Relaxed structures from a DFT study of C on S's site in Ge4SeS3 (P-1)

They can include metastable forms and reference structures, such as a clean host or a free molecule. Learned potentials proposed many of the starting structures, and made any amorphous part.

A periodic cell (CGe32S23Se8, charge +4), relaxed in r2SCAN+rVV10:
64
Lattice="2.3529 -11.3034 -0.0003 -11.5463 -0.0593 -0.0006 -3.515 2.8268 -10.6645" pbc="T T T"
S -2.279 -5.316 -10.663
C -12.53 -5.601 -9.708
Ge -10.599 -4.674 -9.701
Ge -8.138 -1.831 -9.466
Ge -6.807 -7.505 -9.409
Ge -11.456 0.939 -9.379
Ge -5.719 0.985 -9.365
Ge -1.055 -7.559 -9.271
Ge -2.365 -1.773 -9.348
S -9.194 -7.958 -9.152
Ge -4.606 -4.556 -9.246
S -3.388 -7.908 -9.057
S -6.93 -5.065 -9.088
S -10.539 -2.256 -9.119
S -4.707 -2.17 -9.054
S -13.873 0.572 -9.131
S -8.113 0.604 -9.093
S -9.918 -5.1 -7.305
S -4.02 -5.038 -6.966
Se -7.634 -2.195 -6.978
S -5.204 0.62 -6.999
Se -6.296 -7.852 -6.948
Se -0.554 -7.74 -6.879
Se -1.796 -2.083 -6.903
S -10.864 0.52 -6.938
Ge -9.605 -7.398 -6.828
Ge -7.58 -4.714 -6.758
Ge -3.808 -7.438 -6.67
Ge -10.803 -1.965 -6.725
Ge -8.439 0.932 -6.709
Ge -2.833 0.97 -6.731
Ge -5.123 -1.784 -6.647
Ge -1.938 -4.43 -5.889
Ge -9.53 -9.794 -4.801
Ge -4.083 -9.541 -4.088
Ge -8.842 -1.165 -4.059
Ge -7.652 -6.828 -4.022
Ge -5.41 -3.909 -4.023
Ge -3.113 -0.941 -3.988
Ge -1.887 -6.727 -3.854
Ge -11.018 -3.937 -3.945
S -2.998 -3.427 -3.758
Se -6.332 -0.763 -3.805
S -7.433 -9.213 -3.728
S -1.705 -9.126 -3.699
Se -5.166 -6.412 -3.677
S -8.669 -3.561 -3.71
Se -12.129 -0.784 -3.713
Se -10.911 -6.521 -3.589
S -4.419 -9.235 -1.642
S -8.035 -6.218 -1.554
S -5.717 -3.518 -1.645
S -0.001 -3.445 -1.56
S -9.169 -0.759 -1.642
S -3.57 -0.565 -1.611
S -2.294 -6.244 -1.511
Ge -6.863 -9.681 -1.38
Ge -1.687 -9.553 -1.336
Ge -8.061 -3.795 -1.327
Ge -2.4 -3.842 -1.315
Ge -5.901 -1.129 -1.292
Ge -4.644 -6.81 -1.17
Ge -10.309 -6.081 -1.171
Ge -11.51 -1.041 -1.227

A periodic cell (CGe32S23Se8, charge +3, atomic moments summing to 0.7 μB), relaxed in r2SCAN+rVV10 with forces of up to 0.12 eV/Å left:
64
Lattice="2.3529 -11.3034 -0.0003 -11.5463 -0.0593 -0.0006 -3.515 2.8268 -10.6645" pbc="T T T"
S -2.206 -5.324 -10.642
C -12.506 -5.568 -9.591
Ge -10.593 -4.7 -9.594
Ge -8.135 -1.839 -9.458
Ge -6.822 -7.478 -9.409
Ge -11.477 0.959 -9.371
Ge -5.704 0.992 -9.366
Ge -0.987 -7.552 -9.293
Ge -4.627 -4.561 -9.303
Ge -2.335 -1.774 -9.341
S -9.203 -7.936 -9.142
S -3.357 -7.908 -9.067
S -6.978 -5.055 -9.081
S -10.539 -2.262 -9.11
S -4.698 -2.161 -9.068
S -13.876 0.575 -9.096
S -8.108 0.6 -9.096
S -9.954 -5.083 -7.21
Se -6.287 -7.848 -6.957
S -4.024 -5.04 -7.005
Se -7.629 -2.191 -6.969
S -5.197 0.618 -6.996
Se -0.555 -7.758 -6.865
Se -1.808 -2.089 -6.875
S -10.872 0.534 -6.942
Ge -9.615 -7.399 -6.795
Ge -3.793 -7.434 -6.705
Ge -7.589 -4.71 -6.744
Ge -10.815 -1.953 -6.714
Ge -5.112 -1.791 -6.677
Ge -8.444 0.939 -6.721
Ge -2.828 0.983 -6.712
Ge -1.94 -4.45 -5.929
Ge -9.537 -9.77 -4.802
Ge -4.08 -9.548 -4.089
Ge -7.646 -6.827 -3.993
Ge -11.025 -3.974 -3.969
Ge -5.403 -3.917 -4.037
Ge -8.86 -1.175 -4.039
Ge -3.127 -0.94 -4.015
Ge -1.866 -6.73 -3.866
S -2.999 -3.433 -3.779
Se -12.146 -0.765 -3.76
Se -6.345 -0.773 -3.803
S -7.441 -9.213 -3.706
S -1.699 -9.135 -3.694
Se -5.147 -6.421 -3.726
S -8.681 -3.573 -3.705
Se -10.898 -6.537 -3.618
S -5.717 -3.524 -1.654
S -4.416 -9.233 -1.648
S -7.983 -6.252 -1.554
S -0.049 -3.396 -1.614
S -9.195 -0.769 -1.639
S -3.578 -0.571 -1.619
S -2.285 -6.238 -1.526
Ge -6.869 -9.691 -1.349
Ge -1.696 -9.557 -1.328
Ge -8.061 -3.84 -1.325
Ge -2.409 -3.823 -1.343
Ge -5.907 -1.138 -1.294
Ge -11.568 -1.023 -1.265
Ge -4.644 -6.787 -1.21
Ge -10.28 -6.098 -1.153

A periodic cell (CGe32S23Se8, charge -2), relaxed in r2SCAN+rVV10 with forces of up to 0.11 eV/Å left:
64
Lattice="2.3529 -11.3034 -0.0003 -11.5463 -0.0593 -0.0006 -3.515 2.8268 -10.6645" pbc="T T T"
Ge -5 -4.19 -10.614
Ge -6.839 -7.414 -9.456
Ge -1.091 -7.393 -9.368
Ge -10.302 -4.699 -9.364
Ge -8.038 -1.781 -9.444
Ge -2.276 -1.757 -9.449
Ge -11.459 0.996 -9.36
Ge -5.654 1.055 -9.374
S -7.019 -5.033 -9.226
S -4.642 -2.054 -9.218
S -9.219 -7.906 -9.073
S -10.393 -2.247 -9.086
S -13.837 0.621 -9.064
S -8.067 0.633 -9.078
S -3.441 -7.833 -9.031
S -12.68 -5.051 -9.02
S -9.713 -5.07 -6.993
S -3.957 -5.023 -6.997
Se -7.499 -2.189 -6.97
S -10.916 0.597 -7.002
S -5.134 0.621 -6.994
Se -6.349 -7.792 -6.941
Se -0.579 -7.767 -6.873
Se -1.779 -2.12 -6.937
Ge -7.292 -4.715 -6.842
Ge -4.976 -1.821 -6.833
Ge -9.603 -7.457 -6.699
Ge -10.812 -1.813 -6.724
Ge -8.54 0.995 -6.714
Ge -2.783 1.011 -6.682
Ge -3.823 -7.325 -6.622
Ge -1.683 -4.67 -6.612
Ge -5.239 -3.927 -4.084
Ge -9.931 -9.544 -3.923
Ge -4.14 -9.505 -3.906
Ge -7.696 -6.773 -3.906
Ge -11.07 -3.915 -3.919
Ge -8.826 -1.16 -3.931
Ge -3.081 -1.135 -3.921
Se -5.177 -6.42 -3.723
S -8.666 -3.559 -3.654
Se -12.121 -0.766 -3.705
Se -6.324 -0.756 -3.744
S -7.563 -9.177 -3.624
S -1.804 -9.059 -3.564
Se -11.033 -6.422 -3.635
S -2.912 -3.53 -3.645
Ge -2.089 -6.578 -3.426
S -4.612 -9.189 -1.563
S 1.127 -9.148 -1.551
S -8.03 -6.358 -1.551
S -5.758 -3.552 -1.642
S 0.007 -3.529 -1.577
S -9.238 -0.713 -1.572
S -3.465 -0.711 -1.562
C -2.509 -6.171 -1.479
Ge -6.964 -9.578 -1.262
Ge -1.261 -9.58 -1.295
Ge -8.134 -3.934 -1.301
Ge -5.837 -1.154 -1.254
Ge -10.414 -6.788 -1.21
Ge -4.494 -6.619 -1.171
Ge -2.49 -4.124 -1.232
Ge -11.616 -1.203 -1.212

A periodic cell (CGe32S23Se8), relaxed in r2SCAN+rVV10 with forces of up to 0.24 eV/Å left:
64
Lattice="2.3529 -11.3034 -0.0003 -11.5463 -0.0593 -0.0006 -3.515 2.8268 -10.6645" pbc="T T T"
Ge -4.951 -4.229 -10.236
Ge -12.578 -7.489 -9.489
Ge -6.882 -7.394 -9.47
Ge -8.066 -1.768 -9.453
Ge -5.703 0.969 -9.45
Ge -10.243 -4.656 -9.407
Ge -2.3 -1.726 -9.427
Ge -11.433 0.971 -9.384
S -3.444 -7.832 -9.185
S -7.075 -4.988 -9.208
S -4.701 -2.008 -9.193
S -9.219 -7.906 -9.127
S -12.674 -5.055 -9.149
S -10.417 -2.237 -9.108
S -13.835 0.614 -9.097
S -8.099 0.639 -9.109
S -4.056 -4.942 -7.177
S -5.174 0.683 -7.06
Se -6.372 -7.751 -6.981
Se -0.596 -7.741 -6.994
S -9.754 -5.069 -7.031
Se -7.545 -2.147 -6.958
S -10.914 0.584 -7.023
Se -1.805 -2.107 -6.948
Ge -9.624 -7.461 -6.756
Ge -7.351 -4.673 -6.787
Ge -5.036 -1.747 -6.768
Ge -3.895 -7.221 -6.709
Ge -1.791 -4.634 -6.687
Ge -10.808 -1.828 -6.738
Ge -8.536 1.007 -6.74
Ge -2.819 1.047 -6.726
Ge -7.594 -6.815 -3.967
Ge -5.244 -3.896 -4.031
Ge -8.861 -1.142 -3.967
Ge -9.886 -9.561 -3.917
Ge -4.239 -9.435 -3.922
Ge -11.167 -3.884 -3.896
Ge -3.043 -1.164 -3.94
Se -6.347 -0.69 -3.775
S -7.492 -9.211 -3.653
S -1.863 -9.006 -3.736
Se -11.081 -6.438 -3.662
Se -5.066 -6.401 -3.712
S -8.749 -3.56 -3.688
Se -12.096 -0.8 -3.728
S -2.888 -3.587 -3.647
Ge -1.615 -7.022 -2.843
S -5.806 -3.508 -1.661
S -4.576 -9.179 -1.562
S -7.959 -6.359 -1.596
S -9.232 -0.727 -1.589
S 1.305 -9.251 -1.489
S -0.003 -3.56 -1.548
S -3.459 -0.786 -1.547
Ge -8.183 -3.936 -1.351
Ge -6.954 -9.593 -1.279
C -2.459 -6.235 -1.343
Ge -5.867 -1.104 -1.297
Ge -4.491 -6.689 -1.156
Ge -2.417 -4.135 -1.223
Ge -11.604 -1.195 -1.219
Ge -10.158 -6.974 -0.777
Ge -0.947 -9.832 -0.722

A periodic cell (CGe32S23Se8, atomic moments summing to 1.4 μB), relaxed in r2SCAN+rVV10 with forces of up to 0.10 eV/Å left:
64
Lattice="2.3529 -11.3034 -0.0003 -11.5463 -0.0593 -0.0006 -3.515 2.8268 -10.6645" pbc="T T T"
Ge -5.033 -4.152 -10.598
Ge -8.058 -1.752 -9.46
Ge -6.745 -7.439 -9.43
Ge -1.043 -7.42 -9.383
Ge -10.289 -4.65 -9.397
Ge -2.258 -1.817 -9.449
Ge -11.406 0.959 -9.356
Ge -5.662 1.044 -9.388
S -6.879 -5.033 -9.216
S -4.63 -2.156 -9.221
S -9.133 -7.917 -9.084
S -10.406 -2.226 -9.072
S -13.806 0.553 -9.084
S -8.077 0.661 -9.08
S -3.399 -7.836 -9.027
S -12.641 -5.082 -9.006
S -9.647 -5.083 -7.057
S -3.917 -5.064 -6.951
Se -7.521 -2.165 -6.979
S -10.908 0.588 -6.987
S -5.121 0.593 -7.02
Se -6.3 -7.783 -6.909
Se -0.506 -7.808 -6.919
Se -1.786 -2.166 -6.923
Ge -7.267 -4.671 -6.802
Ge -5.012 -1.824 -6.793
Ge -9.534 -7.472 -6.732
Ge -10.812 -1.827 -6.699
Ge -8.528 0.984 -6.705
Ge -2.757 0.96 -6.711
Ge -3.778 -7.368 -6.644
Ge -1.655 -4.701 -6.611
Ge -9.9 -9.574 -3.959
Ge -5.272 -3.906 -4.036
Ge -4.124 -9.493 -3.925
Ge -7.72 -6.793 -3.905
Ge -11.116 -3.917 -3.9
Ge -8.851 -1.141 -3.927
Ge -3.072 -1.134 -3.925
Se -12.112 -0.793 -3.711
Se -6.336 -0.731 -3.745
S -7.541 -9.189 -3.617
Se -11.044 -6.437 -3.593
Se -5.199 -6.396 -3.635
S -8.719 -3.55 -3.646
S -2.94 -3.538 -3.605
S -1.785 -9.059 -3.528
Ge -2.06 -6.627 -3.422
S -4.61 -9.154 -1.572
S 1.182 -9.182 -1.553
S -5.811 -3.518 -1.625
S -0.046 -3.546 -1.557
S -9.245 -0.706 -1.561
S -8.085 -6.363 -1.531
C -2.531 -6.186 -1.483
S -3.476 -0.667 -1.545
Ge -6.972 -9.58 -1.253
Ge -1.181 -9.581 -1.259
Ge -8.186 -3.91 -1.293
Ge -10.418 -6.862 -1.178
Ge -4.51 -6.687 -1.157
Ge -2.495 -4.111 -1.233
Ge -11.63 -1.196 -1.203
Ge -5.872 -1.114 -1.245

A periodic cell (CGe32S23Se8, charge +2), relaxed in r2SCAN+rVV10 with forces of up to 0.18 eV/Å left:
64
Lattice="2.3529 -11.3034 -0.0003 -11.5463 -0.0593 -0.0006 -3.515 2.8268 -10.6645" pbc="T T T"
Ge -12.504 -7.46 -9.452
Ge -6.871 -7.409 -9.363
Ge -10.268 -4.586 -9.404
Ge -8.03 -1.801 -9.405
Ge -2.274 -1.724 -9.443
Ge -11.448 1.053 -9.361
Ge -4.545 -4.647 -9.324
Ge -5.712 0.943 -9.329
S -12.673 -5.029 -9.163
S -3.382 -7.922 -9.13
S -10.43 -2.178 -9.083
S -4.65 -2.25 -9.124
S -13.861 0.633 -9.093
S -8.077 0.638 -9.052
S -9.228 -7.832 -9.037
S -6.907 -4.997 -9.042
S -9.8 -5.002 -7.025
S -3.941 -5.02 -7.03
S -5.153 0.612 -7.035
S -10.948 0.653 -7.007
Se -6.353 -7.769 -6.896
Se -0.59 -7.763 -6.944
Se -7.541 -2.127 -6.894
Se -1.764 -2.095 -6.931
Ge -1.53 -4.627 -6.809
Ge -2.77 1.012 -6.754
Ge -9.633 -7.389 -6.676
Ge -7.444 -4.647 -6.668
Ge -10.782 -1.751 -6.719
Ge -5.029 -1.808 -6.742
Ge -8.573 1.003 -6.676
Ge -3.869 -7.373 -6.611
Ge -1.946 -6.209 -4.284
Ge -2.911 -1.213 -4.17
Ge -9.99 -9.518 -3.951
Ge -5.303 -3.9 -3.963
Ge -7.74 -6.751 -3.936
Ge -11.107 -3.774 -3.915
Ge -8.808 -1.098 -3.943
Ge -4.39 -9.633 -3.811
Se -5.19 -6.439 -3.796
Se -12.021 -0.734 -3.797
S -7.615 -9.127 -3.666
Se -11.049 -6.309 -3.702
S -2.888 -3.641 -3.65
Se -6.259 -0.767 -3.698
S -8.749 -3.48 -3.595
S -2.162 -8.765 -3.375
C -2.686 -7.269 -2.759
S -8.135 -6.326 -1.588
S -5.784 -3.599 -1.598
S -3.301 -0.96 -1.612
S -9.231 -0.605 -1.573
S -4.756 -9.243 -1.497
S 1.208 -9.129 -1.534
Ge -4.184 -6.911 -1.465
S -0.109 -3.338 -1.53
Ge -7.13 -9.504 -1.263
Ge -8.183 -3.914 -1.253
Ge -11.574 -0.996 -1.264
Ge 1.046 -6.713 -1.197
Ge -2.488 -3.388 -1.184
Ge -5.751 -1.205 -1.224
Ge -0.89 -9.902 -0.595

A periodic cell (CGe32S23Se8, charge -1, atomic moments summing to 0.7 μB), relaxed in r2SCAN+rVV10 with forces of up to 0.10 eV/Å left:
64
Lattice="2.3529 -11.3034 -0.0003 -11.5463 -0.0593 -0.0006 -3.515 2.8268 -10.6645" pbc="T T T"
Ge -5.051 -4.15 -10.624
Ge -6.783 -7.424 -9.451
Ge -8.067 -1.754 -9.465
Ge -2.279 -1.782 -9.465
Ge -1.067 -7.404 -9.357
Ge -10.322 -4.662 -9.402
Ge -11.442 0.987 -9.372
Ge -5.669 1.066 -9.387
S -6.926 -5.02 -9.237
S -4.649 -2.121 -9.235
S -9.173 -7.897 -9.095
S -10.42 -2.223 -9.086
S -13.836 0.595 -9.095
S -8.087 0.659 -9.081
S -3.422 -7.831 -9.03
S -12.676 -5.061 -9.022
S -9.676 -5.077 -7.042
S -3.936 -5.037 -6.987
Se -7.525 -2.171 -6.986
Se -1.804 -2.131 -6.957
S -10.93 0.604 -7.005
S -5.133 0.6 -7.018
Se -6.329 -7.779 -6.942
Se -0.545 -7.778 -6.869
Ge -7.279 -4.683 -6.828
Ge -5.006 -1.828 -6.816
Ge -9.562 -7.462 -6.726
Ge -10.835 -1.807 -6.721
Ge -8.55 1.001 -6.712
Ge -2.773 0.988 -6.709
Ge -3.798 -7.336 -6.622
Ge -1.668 -4.672 -6.609
Ge -5.268 -3.915 -4.061
Ge -9.928 -9.544 -3.945
Ge -4.124 -9.503 -3.92
Ge -7.727 -6.773 -3.896
Ge -11.108 -3.909 -3.908
Ge -8.841 -1.144 -3.923
Ge -3.082 -1.124 -3.918
Se -5.211 -6.408 -3.695
Se -12.122 -0.762 -3.71
Se -6.327 -0.745 -3.73
S -7.565 -9.171 -3.623
Se -11.053 -6.414 -3.576
S -8.707 -3.548 -3.636
S -2.935 -3.526 -3.63
S -1.796 -9.059 -3.501
Ge -2.093 -6.596 -3.447
S -4.627 -9.155 -1.574
S -5.788 -3.541 -1.628
S -0.054 -3.516 -1.567
S -9.251 -0.697 -1.564
S 1.156 -9.159 -1.549
S -8.076 -6.353 -1.531
C -2.537 -6.169 -1.478
S -3.466 -0.691 -1.546
Ge -6.985 -9.567 -1.255
Ge -8.163 -3.915 -1.286
Ge -1.208 -9.577 -1.245
Ge -10.431 -6.826 -1.163
Ge -4.518 -6.661 -1.175
Ge -2.507 -4.108 -1.241
Ge -11.64 -1.175 -1.202
Ge -5.849 -1.14 -1.238

A periodic cell (CGe32S23Se8, charge +1, atomic moments summing to 0.7 μB), relaxed in r2SCAN+rVV10 with forces of up to 0.19 eV/Å left:
64
Lattice="2.3529 -11.3034 -0.0003 -11.5463 -0.0593 -0.0006 -3.515 2.8268 -10.6645" pbc="T T T"
Ge -4.988 -4.184 -10.324
Ge -12.54 -7.496 -9.486
Ge -6.835 -7.403 -9.455
Ge -10.254 -4.627 -9.45
Ge -8.089 -1.745 -9.492
Ge -2.296 -1.741 -9.447
Ge -11.42 0.964 -9.392
Ge -5.696 0.96 -9.446
S -3.404 -7.854 -9.177
S -12.652 -5.059 -9.156
S -6.988 -4.986 -9.22
S -4.683 -2.056 -9.208
S -9.173 -7.901 -9.133
S -10.427 -2.217 -9.108
S -13.83 0.596 -9.117
S -8.103 0.657 -9.113
S -4.037 -4.955 -7.181
S -9.726 -5.057 -7.075
S -5.178 0.678 -7.058
Se -6.37 -7.755 -6.968
Se -0.577 -7.74 -6.986
Se -7.557 -2.134 -6.998
Se -1.814 -2.104 -6.966
S -10.93 0.602 -7.019
Ge -9.605 -7.443 -6.769
Ge -7.342 -4.644 -6.785
Ge -5.055 -1.746 -6.763
Ge -3.891 -7.225 -6.711
Ge -1.782 -4.626 -6.696
Ge -10.824 -1.809 -6.733
Ge -8.55 1 -6.734
Ge -2.814 1.038 -6.741
Ge -7.623 -6.838 -3.953
Ge -5.271 -3.898 -4.025
Ge -8.85 -1.145 -3.957
Ge -9.888 -9.573 -3.923
Ge -4.239 -9.445 -3.93
Ge -11.173 -3.882 -3.901
Ge -3.036 -1.157 -3.923
Se -6.328 -0.695 -3.771
S -1.87 -9 -3.709
Se -5.099 -6.402 -3.688
S -8.759 -3.567 -3.681
S -2.911 -3.594 -3.659
Se -12.089 -0.804 -3.735
S -7.497 -9.221 -3.642
Se -11.063 -6.429 -3.603
Ge -1.638 -7.002 -2.881
S -5.825 -3.509 -1.651
S -4.577 -9.172 -1.56
S -8.011 -6.37 -1.571
S -0.042 -3.555 -1.554
S -9.233 -0.733 -1.581
S 1.309 -9.26 -1.476
S -3.45 -0.767 -1.518
C -2.477 -6.231 -1.351
Ge -6.95 -9.607 -1.263
Ge -8.2 -3.933 -1.339
Ge -5.868 -1.101 -1.281
Ge -2.447 -4.119 -1.249
Ge -11.614 -1.192 -1.218
Ge -4.498 -6.718 -1.147
Ge -10.181 -7.006 -0.736
Ge -0.907 -9.837 -0.636

A periodic cell (CGe32S23Se8, charge +4), relaxed in r2SCAN+rVV10 with forces of up to 0.25 eV/Å left:
64
Lattice="2.3529 -11.3034 -0.0003 -11.5463 -0.0593 -0.0006 -3.515 2.8268 -10.6645" pbc="T T T"
C -6.421 -1.952 -10.475
Ge -2.489 -1.549 -9.829
Ge -4.692 -4.634 -9.614
Ge -6.908 -7.451 -9.456
Ge -12.597 -7.445 -9.515
Ge -10.133 -4.738 -9.376
S -5.036 -2.239 -9.387
Ge -11.516 1.024 -9.397
Ge -7.954 -1.5 -9.261
Ge -5.638 1.101 -9.251
S -3.434 -7.796 -9.155
S -12.568 -5.039 -9.191
S -6.991 -5.032 -9.159
S -10.153 -2.234 -9.249
S -9.264 -7.872 -9.082
S -13.933 0.705 -9.12
S -8.096 0.769 -9.047
S -4.027 -4.904 -7.301
Se -1.807 -2.122 -7.256
S -9.71 -5.058 -7.012
Se -7.561 -2.15 -6.968
S -11.009 0.622 -7.041
Se -6.38 -7.756 -6.947
Se -0.529 -7.808 -6.898
Ge -1.663 -4.576 -6.901
S -5.202 0.763 -6.9
Ge -3.881 -7.277 -6.828
Ge -7.326 -4.719 -6.757
Ge -10.876 -1.776 -6.82
Ge -9.536 -7.466 -6.697
Ge -2.779 0.932 -6.699
Ge -8.649 1.024 -6.612
Ge -5.21 -1.555 -6.21
Ge -1.593 -7.09 -4.564
Ge -7.59 -6.864 -4.062
Ge -9.875 -9.607 -4.012
Ge -4.035 -9.494 -3.966
Ge -11.102 -4.022 -3.989
Ge -8.908 -1.205 -3.953
Ge -5.323 -3.955 -3.911
Ge -2.998 -1.266 -3.91
Se -12.071 -0.852 -3.809
Se -6.333 -0.76 -3.79
S -7.491 -9.263 -3.731
Se -5.062 -6.43 -3.739
S -1.644 -9.31 -3.571
Se -10.87 -6.491 -3.639
S -8.773 -3.601 -3.575
S -2.919 -3.736 -3.495
S 1.283 -9.256 -1.552
S -4.644 -9.193 -1.602
S -7.894 -6.449 -1.628
S -5.825 -3.586 -1.574
S -9.216 -0.759 -1.605
S -0.188 -3.451 -1.483
S -3.308 -1.076 -1.479
Ge -7.009 -9.65 -1.354
Ge -5.782 -1.21 -1.265
Ge -11.594 -1.033 -1.28
Ge -1.041 -9.676 -1.163
Ge -5.056 -6.859 -1.225
Ge -8.171 -4.069 -1.24
Ge -2.468 -3.525 -1.245
Ge -10.278 -6.934 -1.14

A periodic cell (CGe32S23Se8, charge +3, atomic moments summing to 0.6 μB), relaxed in r2SCAN+rVV10 with forces of up to 0.16 eV/Å left:
64
Lattice="2.3529 -11.3034 -0.0003 -11.5463 -0.0593 -0.0006 -3.515 2.8268 -10.6645" pbc="T T T"
C -6.319 -2.084 -10.314
Ge -2.401 -1.561 -9.836
Ge -6.877 -7.478 -9.46
Ge -1.105 -7.371 -9.54
Ge -10.145 -4.751 -9.375
Ge -4.561 -4.717 -9.448
Ge -11.495 1.009 -9.401
Ge -5.702 1.142 -9.354
S -12.584 -5.041 -9.172
S -10.136 -2.262 -9.219
S -4.954 -2.298 -9.228
Ge -7.912 -1.612 -9.191
S -9.24 -7.886 -9.089
S -3.487 -7.766 -9.139
S -6.919 -5.076 -9.128
S -13.901 0.691 -9.122
S -8.099 0.689 -9.079
Se -1.78 -2.127 -7.206
S -3.977 -4.974 -7.106
S -9.701 -5.096 -7.016
S -10.978 0.574 -7.041
S -5.195 0.69 -7.005
Se -6.361 -7.8 -6.943
Se -0.531 -7.819 -6.949
Se -7.53 -2.188 -6.885
Ge -3.855 -7.362 -6.776
Ge -1.605 -4.58 -6.833
Ge -10.851 -1.813 -6.77
Ge -9.535 -7.495 -6.705
Ge -7.326 -4.773 -6.746
Ge -2.8 0.915 -6.707
Ge -5.083 -1.689 -6.558
Ge -8.624 0.982 -6.64
Ge -1.626 -6.979 -4.679
Ge -9.883 -9.62 -4.003
Ge -4.153 -9.518 -4.032
Ge -7.56 -6.86 -4.041
Ge -11.115 -3.992 -3.894
Ge -5.262 -3.9 -3.899
Ge -8.905 -1.2 -3.949
Ge -3.067 -1.233 -3.919
S -1.744 -9.245 -3.809
Se -12.125 -0.855 -3.758
Se -6.379 -0.755 -3.813
S -7.499 -9.268 -3.725
Se -10.873 -6.476 -3.675
Se -5.032 -6.411 -3.712
S -8.752 -3.595 -3.576
S -2.932 -3.627 -3.419
S -4.672 -9.178 -1.625
S 1.195 -9.24 -1.603
S -7.89 -6.452 -1.627
S -5.795 -3.501 -1.561
S -9.24 -0.768 -1.596
S -3.52 -0.602 -1.594
Ge -7.035 -9.669 -1.359
Ge -1.243 -9.484 -1.434
S -0.104 -3.508 -1.431
Ge -8.119 -4.045 -1.266
Ge -5.89 -1.057 -1.311
Ge -10.31 -6.934 -1.196
Ge -5.049 -6.855 -1.222
Ge -11.611 -1.099 -1.247
Ge -2.447 -3.471 -1.005

A periodic cell (CGe32S23Se8, charge +2), relaxed in r2SCAN+rVV10 with forces of up to 0.15 eV/Å left:
64
Lattice="2.3529 -11.3034 -0.0003 -11.5463 -0.0593 -0.0006 -3.515 2.8268 -10.6645" pbc="T T T"
Ge -2.466 -1.606 -9.666
Ge -6.913 -7.356 -9.516
Ge -12.504 -7.41 -9.421
Ge -4.62 -4.442 -9.366
Ge -8.109 -1.777 -9.423
Ge -5.713 0.921 -9.428
Ge -11.443 1.038 -9.394
Ge -10.31 -4.619 -9.337
S -3.393 -7.851 -9.232
S -4.812 -1.959 -9.189
S -13.897 0.692 -9.171
S -9.256 -7.841 -9.105
S -6.94 -4.937 -9.081
S -10.48 -2.202 -9.069
S -8.107 0.649 -9.113
S -12.687 -5.02 -9.025
S -4.04 -4.965 -7.05
S -5.23 0.745 -7.054
Se -6.406 -7.756 -7.005
S -9.756 -5.041 -6.994
Se -1.796 -2.133 -6.982
S -10.977 0.647 -7.02
Se -0.596 -7.802 -6.927
Se -7.592 -2.092 -6.923
Ge -3.94 -7.344 -6.801
Ge -5.111 -1.643 -6.79
Ge -2.842 1.002 -6.816
Ge -9.607 -7.449 -6.719
Ge -1.658 -4.67 -6.668
Ge -7.394 -4.628 -6.677
Ge -10.8 -1.75 -6.718
Ge -8.588 1.024 -6.731
Ge -2.822 -1.361 -4.68
Ge -5.317 -3.914 -4.098
Ge -7.736 -6.773 -4.047
Ge -11.113 -3.926 -4.029
Ge -8.907 -0.964 -4.04
Ge -9.958 -9.589 -3.906
Ge -2.143 -6.915 -3.925
Se -11.114 -6.488 -3.792
Se -5.21 -6.444 -3.784
S -2.894 -3.653 -3.823
S -8.754 -3.424 -3.764
Se -6.281 -0.465 -3.839
S -7.587 -9.166 -3.686
Se -12.062 -0.805 -3.737
Ge -2.907 -9.593 -3.061
C -1.516 -10.434 -1.865
S -8.126 -6.258 -1.691
S -5.858 -3.568 -1.735
S -2.385 -6.35 -1.59
S -0.009 -3.527 -1.593
S -3.753 -0.766 -1.558
S -9.258 -0.66 -1.631
S -4.576 -9.09 -1.46
S 1.389 -8.983 -1.46
Ge -8.24 -3.876 -1.441
Ge -2.424 -3.904 -1.418
Ge -6.088 -1.235 -1.414
Ge -6.993 -9.571 -1.33
Ge -10.454 -6.634 -1.332
Ge -4.766 -6.689 -1.241
Ge -11.621 -1.156 -1.218
Ge -0.657 -9.349 -0.476

A periodic cell (CGe32S23Se8, charge +1, atomic moments summing to 0.7 μB), relaxed in r2SCAN+rVV10 with forces of up to 0.21 eV/Å left:
64
Lattice="2.3529 -11.3034 -0.0003 -11.5463 -0.0593 -0.0006 -3.515 2.8268 -10.6645" pbc="T T T"
Ge -6.862 -7.393 -9.469
Ge -2.226 -1.828 -9.469
Ge -5.772 0.993 -9.462
Ge -1.046 -7.484 -9.393
Ge -10.306 -4.673 -9.364
Ge -4.558 -4.711 -9.415
Ge -8.06 -1.797 -9.424
Ge -11.432 1.009 -9.394
S -4.63 -2.278 -9.202
S -9.232 -7.877 -9.074
S -3.414 -7.931 -9.106
S -12.688 -5.134 -9.065
S -6.934 -4.996 -9.067
S -10.433 -2.241 -9.096
S -13.825 0.547 -9.129
S -8.117 0.65 -9.087
S -5.15 0.541 -7.174
Se -6.357 -7.801 -6.977
S -9.77 -5.071 -7.013
S -3.991 -5.094 -7.047
Se -1.775 -2.179 -6.952
S -10.941 0.591 -7.032
Se -0.536 -7.878 -6.882
Se -7.548 -2.136 -6.929
Ge -5.029 -1.834 -6.822
Ge -2.776 0.878 -6.794
Ge -9.551 -7.475 -6.704
Ge -3.852 -7.49 -6.712
Ge -7.403 -4.663 -6.685
Ge -1.637 -4.713 -6.711
Ge -10.798 -1.818 -6.734
Ge -8.567 0.983 -6.7
Ge -1.697 -7.025 -4.25
Ge -9.954 -9.556 -4.014
Ge -7.716 -6.706 -4.002
Ge -11.074 -3.839 -3.984
Ge -5.248 -3.81 -3.956
Ge -3.019 -1.146 -4.014
Ge -8.807 -0.971 -3.957
Se -5.203 -6.351 -3.756
S -7.608 -9.128 -3.704
Se -10.89 -6.38 -3.733
S -8.704 -3.412 -3.655
Se -12.074 -0.777 -3.745
Se -6.276 -0.495 -3.713
Ge -3.919 -9.196 -3.612
S -2.873 -3.507 -3.549
C -2.132 -8.444 -2.802
S -2.427 -6.935 -1.812
S -3.468 -0.596 -1.657
S 1.137 -9.135 -1.633
S -8.071 -6.317 -1.608
S -5.785 -3.447 -1.616
S 0.032 -3.447 -1.563
S -9.248 -0.602 -1.585
S -4.887 -9.073 -1.455
Ge -7.234 -9.509 -1.328
Ge -1.209 -9.515 -1.298
Ge -10.437 -6.784 -1.25
Ge -4.786 -6.706 -1.256
Ge -8.162 -3.876 -1.317
Ge -5.837 -1.029 -1.276
Ge -2.248 -3.835 -1.163
Ge -11.579 -1.075 -1.239
